| compound | space group | system | method | remark | result |
|---|---|---|---|---|---|
| F-adsorbed TiN(100) (θ = 22.4 F/nm², initially adsorbate-free surface) | - | reaction 1/2 F2(g) → F(surface), surface area of 0.71 nm² per cell | RPBE//r2SCAN+rVV10 | not checked against measurements; a rebuilt layer, which a real surface needn't reach; the slab may be too thin | avg. reaction energy, zero to current coverage -3.53 eV; mean energy of reaction for raising the coverage from 16.8 per nm² to this value -3.39 eV |
| N-vacancy defect near the interface between Si3N4 and Si(111) | - | interface 2, depth 1.2 Å into a-Si3N4, 3 silicon neighbors | HSE06 | one site in one model; this method missed its lab check; includes rebonding | vertical (Franck–Condon) transition level from charge state 0 to +1, above EV of Si 0.12 eV; reorganisation energy released in charge state +1 after vertical charge transition from 0 0.39 eV; ΔQ between the relaxed geometries of charge states +1 and 0 8.0 amu^½ Å |
| gas-phase reaction e + CHF2OCH3 → CH3OCHF + F⁺ + 2e | - | parent molecule: difluoromethyl methyl ether | CCSD(T)//ωB97X-D3(BJ) | - | 0 K thermochemical limit for the reaction 22.64 eV |
| wurtzite AlN(0001) thin-film capacitor with its top and bottom W(110) electrodes shorted together | - | 8 cation planes thick, bcc W strained to fit the film, abrupt single-domain model, at the interface that the polarization points toward | r2SCAN+rVV10 | not checked against measurements | surface density of contacts between the film's Al and the electrode's W 26.4 per nm²; shortest contact distance between film Al and electrode W atoms 2.75 Å; ⟨d⟩ of Al(film)–W(electrode) contacts 3.01 Å |
| OH-terminated amorphous InGaZnO4 (6.9 OH nm⁻²) | - | surface O atom (bonded to Ga, and to Si of the adsorbate; 0.6 Å below the adsorbate-free surface's top heavy atom) beside the adsorbed product of the step O-H* + Si(OEt)4 → O-Si(OEt)3* + EtOH, surface coverage 0.86 nm⁻² | PBEsol ΔSCF on r2SCAN+rVV10 geometries | its lab check passed, but had no case like this; one small patch, and a learned potential made the glass; the surface is metastable, as it has a lower form; the product may have lower forms | O 1s core-level binding energy (CLBE, from the surface's pre-adsorption vacuum level, aligned to one measured peak) 535.87 eV; O 1s chemical shift referenced to the substrate's own O 1s line 1.23 eV |
| gas-phase reaction Li(NMe2) → Li + NMe2 | - | - | a collision-limit estimate on PBE0-D3(BJ) | not checked against measurements | log₁₀ of the upper-bound high-pressure-limit rate coefficient in s⁻¹ at 200 °C -7.3; log₁₀ of the upper-bound high-pressure-limit rate coefficient in s⁻¹ at 300 °C -3.1; log₁₀ of the upper-bound high-pressure-limit rate coefficient in s⁻¹ at 400 °C -0.2 |
| isolated neutral Ca–Hf atom pair | - | most stable electronic state found, E = 0 for the dissociated atoms | scalar-relativistic Hartree-Fock | not checked against measurements | interatomic potential at 0.7 Å 607.4 eV; interatomic potential at 0.8 Å 368.6 eV; interatomic potential at 0.9 Å 230.8 eV |
| 4H-SiC | P63mc | interstitial H next to interstitial O, 4H polytype, charge +1, on the C site with 4 Si at 1.88 to 1.90 Å, atom: C with 1 H at 1.09 Å, 1 O at 1.42 Å and 2 Si at 1.83 to 1.84 Å, 1.1 Å from the defect | r2SCAN ΔSCF | such values missed their lab check; it made C-H's shift too negative | carbon 1s core-electron binding energy minus its value at the same site in the defect-free lattice 2.41 eV; C 1s core-level shift with respect to the site-averaged pristine bulk value 2.39 eV |
| Cu(100) (clean surface) | - | full inhibitor layer of (dimethylamino)trimethylsilane (bound by SiMe3(NMe2) → SiC5H14N* + ½ H2), inhibitor coverage 2.0 nm⁻² (molecules), 1.01 nm² cell | r2SCAN+rVV10 | the full layer is unfavourable at 200 °C and 100 Pa | mean C–Cu bond distance between adsorbate and surface 2.10 Å; mean N–Cu bond distance between adsorbate and surface 2.19 Å; mean Q_Bader of a molecule's largest adsorbed fragment -0.41 e; change in cell dipole moment relative to the uninhibited surface, positive with the positive end outward 0.78 e Å |
| diamond cubic Si | Fd-3m | scandium at a substitutional site (Sc_Si), charge 0, spin 1/2, about Cs symmetry, nucleus: Si with 4 Si at 2.35 to 2.36 Å, 7.19 Å from the atom with the most spin | PBEsol on HSE06 geometries | sensitive to the k-mesh | integrated spin magnetization in the atom's Voronoi volume 0.009 electrons |
| an O vacancy in amorphous In-Ga-Zn oxide (In:Ga:Zn = 1:1:4) | - | Fermi level at the conduction band minimum, against ½O2 | r2SCAN | a learned potential made the glass; not checked against measurements; some of its traps are shallow in r2SCAN, and may ionise in a larger cell | SD of E_form over sites (charge state 0) 0.32 eV |
| gaseous GeI | - | name: iodogermylidyne radical | ωB97M-V without VV10//ωB97X-D3(BJ) | - | magnitude of the dipole moment 1.51 D |
| reaction Al(CH3CH(CH3)O)(C2H5)* → Al(CH3CH(CH3)O)* + C2H5* on Al-terminated γ-TiAl(110) | - | - | optB88-vdW//rev-vdW-DF2 | the same calculation in rev-vdW-DF2 missed its lab check | barrier height from the adsorbed reactant to the transition state 0.89 eV |
| the reaction CCCCC* → CCC* + C2* on Al/Rh-terminated RhAl(110) | - | - | optB88-vdW//rev-vdW-DF2 | the same calculation in rev-vdW-DF2 missed its lab check | barrier height from the adsorbed reactant to the transition state 1.79 eV |
| freestanding Hf0.5Zr0.5O2 membrane with (100) faces and 6 cation layers, derived from the polar oIII polymorph (Pca2_1) | - | polar axis c, Hf and Zr in alternate planes, 1×2 cell, bare, doped with 1 Ge for Hf per 51 Å² cell, dopants in the middle layers | PBEsol on r2SCAN+rVV10 geometries | not checked against measurements; includes the doped film's leaving its phase | energy of solution of germanium from rutile GeO2, forming monoclinic HfO2 -0.038 eV per Ge |
| C2H4 adsorbed on Mo(110), with half a layer of O in threefold hollows (2×1) | - | coverage 0.89 per nm², intact | vdW-DF2 | a bond of the surface opens | shortest bond length between an C atom of the adsorbate and an Mo atom of the surface 2.35 Å |
| an adlayer of SiH on Ru(0001) | - | 1.02 nm² cell | rev-vdW-DF2 | - | work function Φ at 14.7 nm⁻² 3.99 eV; mean Bader charge per adsorbate at 14.7 per nm² 0.45 e; work function Φ at 15.7 nm⁻² 3.85 eV; mean Bader charge per adsorbate at 15.7 per nm² 0.45 e |
| Hf0.5Zr0.5O2 (Pca2₁) doped with Ti at 6.25% of the cation sublattice | - | (111) layer biaxially strained by +1%, one Hf15Zr15Ti2O64 quasirandom cell, no configurational averaging | r2SCAN | not checked against measurements | a lattice parameter 5.299 Å; lattice constant b 5.047 Å; c-axis lattice parameter 5.078 Å |
| amorphous SiO2 surface with an OH density of 4.1 nm⁻² | - | reaction MoF6 → MoF5* + F* at a full inhibitor layer of (dimethylamino)trimethylsilane (bound by SiMe3(NMe2) + H* → SiC3H9* + C2H7N; 2.8 per nm²), A = 1.45 nm² per cell | r2SCAN+rVV10 | not checked against measurements; one patch of a glass that a learned potential made; the slab has a lower form | ΔEr for forming the adsorbed products from the non-interacting reactants 0.18 eV |
| CN(ads) → C(ads) + N(ads) over Al-terminated Al3Ti (110) | - | - | harmonic transition-state theory on optB88-vdW//rev-vdW-DF2 | the same calculation in rev-vdW-DF2 missed its lab check on barriers | log10 kf(200 °C) in s⁻¹ 3.5; log10 kf(300 °C) in s⁻¹ 5.2; log10 kf(400 °C) in s⁻¹ 6.4; log10(k_rev/s⁻¹) at 300 °C, per site at unit coverages 0.9 |
| an isolated pair of neutral Ar and La atoms | - | lowest electronic state found, relative to the separate atoms | scalar-relativistic ωB97M-V | not checked against measurements | interatomic potential at 2 Å 5.525 eV; interatomic potential at 2.2 Å 2.737 eV; interatomic potential at 2.4 Å 1.294 eV; interatomic potential at 2.6 Å 0.589 eV; interatomic potential at 2.8 Å 0.276 eV; interatomic potential at 3 Å 0.144 eV |
| gaseous CF3CHFCHF2 | - | name: 1,1,1,2,3,3-hexafluoropropane | r2SCAN-D4//ωB97X-D3(BJ) | - | adiabatic ionization potential 11.35 eV |
| SiH2Cl_ad → SiHCl_ad + H_ad on IrSi (011) (Si-terminated, axes b < a < c) | - | - | optB88-vdW//rev-vdW-DF2 | the same calculation in rev-vdW-DF2 missed its lab check | barrier height from the adsorbed reactant to the transition state 0.24 eV |
| SiCl2I2* → SiClI2* + Cl* on Si-terminated TiSi(210) (b < c < a) | - | - | optB88-vdW//rev-vdW-DF2 | not checked against measurements; an adsorbate has partly split | reaction energy at infinite separation of the adsorbed species -0.87 eV |
| LiNbO3 | R3c | structure type LiNbO3, tensile axis ∥ [10-11], other σij = 0 | r2SCAN | the structure may change to another form before the highest stress; past the first instability in r2SCAN | volumetric strain at a tensile strain of 10% 7.0 %; volumetric strain at a tensile strain of 11.2% 8.3 %; volumetric strain at a tensile strain of 12.5% 9.6 %; volumetric strain at a tensile strain of 15% 11.9 %; volumetric strain at a tensile strain of 17.5% 14.2 %; volumetric strain at a tensile strain of 20% 16.3 % |
| freestanding HfO2 membrane with (110) faces and 8 cation layers, derived from the polar oIII polymorph (Pca2_1) | - | polar axis ∥ c, surface O-to-F exchange (2 F per O) at a coverage of 2 exchanged O per 36 Å² on each face | one-shot HSE06 on r2SCAN+rVV10 orbitals and geometries | not checked against measurements; the k-mesh can miss a band edge | ionisation potential averaged over the two faces 10.52 eV; average electron affinity (EA) of the top and bottom surfaces 4.17 eV; calculated bandgap energy (counting any surface states) 6.35 eV |
| Ni2Si | Pnma | silicon antisite on the nickel site (Si_Ni), Wyckoff site of multiplicity 4 (.m.), energetically most favorable such form identified | r2SCAN | - | relaxation volume V_rel calculated with a supercell of 144 lattice sites 2.9 Å^3; Bader charge on the Si antisite 0.33 e |
| gaseous AlMe2(OSiH3)⁻ | - | doublet, anion of: dimethyl(siloxo)aluminium | ωB97X-D3(BJ) | - | Al Hirshfeld charge 0.16 e; net Hirshfeld charge of each methyl (CH3) ligand -0.34 e; Hirshfeld charge on the siloxo ligand -0.48 e; Hirshfeld spin density on Al 0.73; sum of Hirshfeld atomic spin populations within each CH3 ligand 0.09; Hirshfeld spin population on the siloxo ligand 0.10 |
| the reactant complex of the gas-phase reaction Al(CH3CH(CH3)O)(CH3)2 + B(OH)(OSiH3)2 → Al(OB(OSiH3)2)(CH3CH(CH3)O)(CH3) + CH4 | - | singlet; second reactant: a molecular model of boron's hydroxyl; surface modeled: silica | ωB97X-D3(BJ) | - | entropy relative to the separated reactants at 298 K and 1 bar -218.1 J/(mol K); length of the additional O-B bond between the two reactants 1.53 Å; O-B MBO (additional reactant–reactant bond) 0.70; q_Hirshfeld (first reactant fragment) 0.16 e |
| hydrogen interstitial defect in amorphous In-Ga-Zn oxide of metal composition In:Ga:Zn = 2:1:2 | - | simulation cell of 161 atoms, sample ID 1 | r2SCAN | a learned potential made the glass; not checked against measurements | average relative energy across all O sites, with the most stable configuration found as zero, charge +1 0.82 eV; energy standard deviation across all O sites, charge +1 0.36 eV |
| H2O2 on clean Si0.5Ge0.5(100), p(2×2) reconstruction with asymmetric (buckled) dimers | - | coverage 0.82 × 10¹⁴ cm⁻², molecular state | rev-vdW-DF2//r2SCAN+rVV10 | the same calculation in r2SCAN+rVV10 missed its lab check; one random arrangement of the alloy; at best metastable, as a reacted form is lower in r2SCAN+rVV10 | electronic adsorption energy ΔE_ads, exothermic negative -0.81 eV |
| beta-Si3N4 | P63/m | Si on N's site next to interstitial O, in its lowest form at each charge | DD-r2SCAN | not checked against measurements | relaxation volume in charge state -3 with the Fermi level at the valence band maximum 10.3 Å^3; Ω_rel for q = -3 with EF at the conduction-band minimum 3.5 Å^3; linear strain dependence of the formation energy under in-plane biaxial tension on (001), defect charge -3, Fermi level pinned at the valence band edge -158 meV/%; strain derivative of the defect formation energy for uniaxial stress along [100] (tensile strain positive), charge state -3, EF at the VBM, minimum over defect orientations -252 meV/%; max ∂E_form/∂ε for [100] uniaxial stress, tension positive, maximum taken over orientations, charge state q = -3, εF = VBM 130 meV/% |